According to transition-state theory on HSE06-D3(BJ)//r²SCAN+rVV10, the reaction MoOCl3* + H2 → MoHOCl2* + HCl on amorphous SiO2 surface of 4.1 OH/nm² carrying the O-MoOCl3* product of the MoOCl4 step O-H* + MoOCl4 → O-MoOCl3* + HCl (cell footprint 1.45 nm², gas pressure set to 10 Pa) (remark: not checked against measurements; one patch of a glass that a learned potential made; the slab has a lower form) has a log10 of the net rate per site in s⁻¹ at 150 °C, ignoring competing reactions of -12.8, a log10 of the net rate per site in s⁻¹ at 250 °C, ignoring competing reactions of -9.8, a log10 of the net rate per site in s⁻¹ at 350 °C, ignoring competing reactions of -7.8 and a log10 of the net rate per site in s⁻¹ at 450 °C, ignoring competing reactions of -6.3.
At the transition-state theory on r²SCAN+rVV10 level, the reaction C6H13S* + H2O → HexSH + OH* at a full inhibitor layer of hexanethiol (bound by HexSH + OH* → C6H13S* + H2O; 4.2 per nm²) on a-HfO2 with an OH site density of 6.7 sites/nm² (cell footprint 1.19 nm², gas pressure set to 10 Pa) (remark: this method missed its lab check on layers' densities and losses; one patch of a glass that a learned potential made; the loss may only thin the layer) shows a log10 of the net rate per site in s⁻¹ at 150 °C, ignoring competing reactions of -1.9, a log10 of the net rate per site in s⁻¹ at 250 °C, ignoring competing reactions of -1.3, a log10 of the net rate per site in s⁻¹ at 350 °C, ignoring competing reactions of -0.8 and a log10 of the net rate per site in s⁻¹ at 450 °C, ignoring competing reactions of -0.5.
At the transition-state theory on rev-vdW-DF2//r²SCAN+rVV10 level, the reaction Ru(chd)(CO)2* + H2 → RuH(CO)2(chd·H)* (and then RuC8H10O2 leaves to the gas) on amorphous Si3N4 with 4.3 NH2 and 4.3 NH per nm², carrying the product of Ru(chd)(CO)3 → Ru(chd)(CO)2* + CO (cell footprint 1.16 nm², gas pressure set to 10 Pa) (remark: not checked against measurements; an upper limit; its edge-sharing tetrahedra may be unusually reactive; one patch of a glass that a learned potential made; the slab has a lower form) shows a log10 of the net rate per site in s⁻¹ at 150 °C, ignoring competing reactions of -5.1, a log10 of the net rate per site in s⁻¹ at 250 °C, ignoring competing reactions of -3.4, a log10 of the net rate per site in s⁻¹ at 350 °C, ignoring competing reactions of -2.2 and a log10 of the net rate per site in s⁻¹ at 450 °C, ignoring competing reactions of -1.4.
According to transition-state theory on optB88-vdW//r²SCAN+rVV10, the reaction RuCp2 → C10H9Ru* + H* (by C-H scission; RuCp2 = bis(cyclopentadienyl)ruthenium) at a full inhibitor layer of acetic acid (bound by AcOH → C2H3O2* + ½ H2; 7.6 per nm²) on Ru (0001), bare (cell footprint 1.57 nm², gas pressure set to 10 Pa) (remark: not checked against measurements; from a constrained structure, not a true saddle; the final products' energy is unknown; the inhibitors move aside, over an unknown barrier; with estimated vibrations) has a log10 of the net rate per site in s⁻¹ at 150 °C, ignoring competing reactions of -72.1, a log10 of the net rate per site in s⁻¹ at 250 °C, ignoring competing reactions of -58.4 and a log10 of the net rate per site in s⁻¹ at 350 °C, ignoring competing reactions of -49.0.
At the transition-state theory on HSE06-D3(BJ)//r²SCAN+rVV10 level, the reaction O-H* + HfCl4 → O-HfCl3* + HCl at a full inhibitor layer of acetic acid (bound by AcOH + OH* → C2H3O2* + H2O; 5.4 per nm²), less one molecule per cell, on a-Al2O3 with an OH site density of 7.2 sites/nm² (cell footprint 1.11 nm², gas pressure set to 10 Pa) (remark: not checked against measurements; one patch of a glass that a learned potential made; the reference layer relaxed to a lower form; the slab has a lower form; with estimated vibrations) shows a log10 of the net rate per site in s⁻¹ at 150 °C, ignoring competing reactions of -9.8, a log10 of the net rate per site in s⁻¹ at 250 °C, ignoring competing reactions of -5.4 and a log10 of the net rate per site in s⁻¹ at 350 °C, ignoring competing reactions of -2.5.
At the transition-state theory on r²SCAN+rVV10 level, the reaction [C4H10N]* + Hf(NMe2)4 → NMe2* + [C4H10N]Hf(NMe2)3 (Hf(NMe2)4 = tetrakis(dimethylamido)hafnium) at a full inhibitor layer of butylamine (bound by BuNH2 → C4H10N* + ½ H2; 6.1 per nm²) on W (110), bare (cell footprint 1.48 nm², gas pressure set to 10 Pa) (remark: not checked against measurements; an inhibitor lifts off the surface, over an unknown barrier; from a constrained structure, not a true saddle; the final products' energy is unknown; with estimated vibrations) shows a log10 of the net rate per site in s⁻¹ at 150 °C, ignoring competing reactions of -88.8, a log10 of the net rate per site in s⁻¹ at 250 °C, ignoring competing reactions of -73.1 and a log10 of the net rate per site in s⁻¹ at 350 °C, ignoring competing reactions of -62.4.